## RbNa₂AgO₂ (Pnnm, no. 58)
MACE-MPA-0 (machine-learned potential) results
shear modulus (Hill average): 14.78 GPa
Young's modulus (Hill average): 38.53 GPa
Poisson's ratio (Hill average): 0.304
longitudinal speed of sound in a polycrystal: 3.743 km/s
transverse speed of sound in a polycrystal: 1.987 km/s
elastic Debye temperature: 243.3 K

## LiRhS₂ (P-3m1, no. 164)
r2SCAN results
hole mass (harmonic mean over directions): 1.240 m_e

## ZrPtPd2 (Cmcm)
rSCAN results
density of states within about 0.2 eV of the Fermi level: 0.268 states/eV per atom

## MgZn₄Se₃Te₂ (Cm, no. 8)
r2SCAN-L results
hole mass (harmonic mean over directions): 0.316 m_e

## GaAl3P2As2 (Pmm2), at 6 GPa
HSE06 results
theoretical band gap: 2.0 eV

## Ga₅AlP₂As₄ (R3, no. 146), +1.2% uniaxial strain along [1-100]
GFN1-xTB (tight binding) results
volume: 23 Å³/atom

## InSbS₃ (Cmc2₁, no. 36), +2.4% uniaxial strain along [010], other dimensions held
rVV10 results
lowest optical phonon at the zone centre (negative if imaginary): 21.36 cm⁻¹

## MgSnSe2 (R-3m)
MS-B86bl results
volume: 24 Å³/atom